First-principles data

| Compound | Space group | Method | Remark | Formation energy [eV per atom] |
|---|---|---|---|---|
| NiAuPd3In | P-6m2 | WC | doubtful: it includes the strain energy of another functional's geometry | -0.13 |